First-principles data

(112)-oriented CoMo2B2 surface (Immm, No. 71), top layer B, then Mo; DFT-r2SCAN; E_surf: 3.18 J/m^2
(10-1)-oriented GdP5 surface (P21/m, No. 11), top layer P, then GdP2; DFT-r2SCAN; E_surf: 0.79 J/m^2
(10-10)-oriented Fe2W surface (P63/mmc, No. 194), top layer half a plane of Fe, then 2 Fe and W2Fe; DFT-r2SCAN; E_surf: 2.92 J/m^2
(01-12)-oriented SrGa3B4O12 surface (R32, No. 155), top layer GaB, then 2 O; DFT-r2SCAN; E_surf: 0.84 J/m^2